{"formula": "CaBeI4", "sg": "I41/a", "xc": "HSE06", "calculated smallest direct gap [eV]": 4.14}
{"formula": "Na4H4O3", "sg": "Cm, #8", "xc": "r²SCAN", "shear modulus [GPa]": 18.8, "modulus of elasticity [GPa]": 47.3}
{"formula": "CsBrClF", "sg": "Cm", "xc": "DD-r2SCANH with spin-orbit coupling", "minimum direct energy gap less the fundamental gap with the dielectric-dependent hybrid DD-r²SCANH [eV]": 0.17}
{"formula": "Tl4BS3I", "sg": "Cc, #9", "xc": "r²SCAN", "mass density [g/cm3]": 6.23, "signed distance to the hull of all other phases (positive above) [meV per atom]": 49, "cohesive energy [eV per atom]": 3.26}
{"formula": "In2S3", "sg": "Pm, #6", "xc": "HSE06", "net magnetic moment μ [Bohr magnetons per atom]": 0.00}
{"formula": "Mn3AgAu", "sg": "I4mm", "xc": "r²SCAN", "mass density [g/cm3]": 9.74, "signed distance to the hull of all other phases (positive above) [meV per atom]": 40, "cohesive energy [eV per atom]": 3.36, "DOS(E_F) [per eV per atom]": 0.34}
{"formula": "ordered Hf0.5Zr0.5Tc2", "sg": "F-43m, #216", "xc": "GGA-PBEsol", "calculated band-gap energy [eV]": 0.00}
{"formula": "Nb2MgO4", "sg": "Pnnm, #58", "xc": "r²SCAN", "mass density [g/cm3]": 5.83, "signed distance to the hull of all other phases (positive above) [meV per atom]": -10, "cohesive energy [eV per atom]": 6.46}
{"formula": "NbKO3", "sg": "R-3, #148", "xc": "r2SCAN, on the structure from HSE06, of the electrons alone, at long wavelengths", "index of refraction computed with r²SCAN": 1.882, "optical birefringence from the r2SCAN functional": 0.317, "measured": "NbKO3 (Amm2): refractive index = 2.21 (single crystal), size of the birefringence = 0.1478 (single crystal)"}
{"formula": "SiB4As3", "sg": "P-43m, #215", "xc": "a learned potential, which relaxed it where DFT didn't", "volume of the structure optimised with an ML potential alone [Å^3/atom]": 13.34, "MLFF formation energy at the MLFF-optimized geometry [eV per atom]": 0.006, "MLIP E_hull (MLIP-relaxed structure) [meV per atom]": 164}
{"formula": "ThBaN2", "sg": "R-3m, #166", "xc": "r²SCAN", "net magnetic moment μ [Bohr magnetons per atom]": 0.00}
{"formula": "SnNaP", "sg": "P3m1, #156", "xc": "r2SCAN+rVV10", "ε_s": 13.4}
{"formula": "SrGeF4", "sg": "P4/nmm", "xc": "r²SCAN", "mean atomic volume [Å^3/atom]": 14.6}
{"formula": "Mo2CoB4", "sg": "Immm", "xc": "r²SCAN", "mass density [g/cm3]": 7.54, "signed distance to the hull of all other phases (positive above) [meV per atom]": 204, "cohesive energy [eV per atom]": 6.04, "DOS(E_F) [per eV per atom]": 0.30}
{"formula": "Bi4PdSrNa2", "sg": "P4/nmm, #129", "xc": "r2SCAN+rVV10", "mass density [g/cm3]": 8.00, "signed distance to the hull of all other phases (positive above) [meV per atom]": 18, "cohesive energy [eV per atom]": 2.87, "DOS(E_F) [per eV per atom]": 0.47}
{"formula": "Heusler SnNi2Sc", "xc": "phonons alone in r2SCAN, at 300 K", "r2SCAN electron mean free path at 300 K [nm]": 3.7}